[DFT-r2SCAN] SrPuN2 [P63/mmc]: m* of holes parallel to the (001) plane = 2.3 m_e, hole effective mass along [001] = 0.71 m_e